DFT results

r2SCAN+U predicts that Sr₂Cu₃O₅ (Cmmm, orthorhombic) has a density ρ of 5.61 g cm⁻³ and an energy above the lowest-energy combination of other phases of 10 meV per atom.